Computed values

Within ωB97M-V/SMD//B3LYP-D4, Si-Si oxidation in Si(SiH3)2F-SiH3 (Si cluster model) by aqueous H2O2 + NH3 (3 extra explicit H2O, preassociated etchant at 1 mol/L, multistep oxidation) (remark: this method missed its lab check; the change with temperature is unreliable) is found to have a maximum Gibbs energy rise from the reactants or any minimum to a later transition state at 80 °C of 44.1 kJ/mol and a lg(k/s⁻¹) per bond from Eyring theory at 80 °C and c(preassociated etchant) = 1 mol/L of 6.3. hydrolytic cleavage of the titanium–oxygen bond of the TiO2 model compound Ti(OH)F2-OTi(OH)3 by H3O⁺ in aqueous acid (3 additional explicit water molecules, 1 M etchant, hydrolysis) was studied in ωB97M-V/SMD//B3LYP-D4 (remark: this method missed its lab check; the change with temperature is unreliable; the metal has fewer neighbors than in many solids, so may react far more easily than its film; the metal may hold too few waters; ωB97M-V's barriers on metals are below measured ones; forms with a further bridge, which can be much lower, were left out), where its maximum Gibbs energy rise from the reactants or any minimum to a later transition state at 80 °C equals 46.7 kJ/mol, its log10 of the per-bond transition state theory rate in s⁻¹ at 80 °C in 1 M etchant equals 6.0, its maximum Gibbs energy rise from the reactants or any minimum to a later transition state at 160 °C equals 46.4 kJ/mol and its log10 of the per-bond transition state theory rate in s⁻¹ at 160 °C in 1 M etchant equals 7.4. the H2PO4⁻ pathway for Si–O cleavage of the SiO_xN_y model cluster Si(NH2)(OH)2-OSiH3 in water (3 additional explicit H₂O, etchant at 1 mol L⁻¹, associative reaction path) was studied in ωB97M-V/SMD//B3LYP-D4 (remark: this method missed its lab check; the change with temperature is unreliable; probably overstates the barrier, as another protonated group would leave first), where its maximum Gibbs energy rise from the reactants or any minimum to a later transition state at 80 °C equals 75.3 kJ/mol, its log10 of the per-bond transition state theory rate in s⁻¹ at 80 °C in 1 M etchant equals 1.7, its maximum Gibbs energy rise from the reactants or any minimum to a later transition state at 160 °C equals 76.8 kJ/mol and its log10 of the per-bond transition state theory rate in s⁻¹ at 160 °C in 1 M etchant equals 3.7. Within ωB97M-V/SMD//B3LYP-D4, aqueous cleavage of the Hf-O bond in Hf(OH)3-OZr(OH)3 (cluster model of doped or mixed HfO2) by HF with H3O⁺ (3 additional explicit water molecules, 1 M preassociated etchant, incoming ligand binds to the metal first) (remark: this method missed its lab check; the change with temperature is unreliable; the metal has fewer neighbors than in many solids, so may react far more easily than its film; the metal may hold too few waters; ωB97M-V's barriers on metals are below measured ones; forms with a further bridge, which can be much lower, were left out) is found to have a maximum Gibbs energy rise from the reactants or any minimum to a later transition state at 80 °C of 56.5 kJ/mol and a lg(k/s⁻¹) per bond from Eyring theory at 80 °C and c(preassociated etchant) = 1 mol/L of 4.5.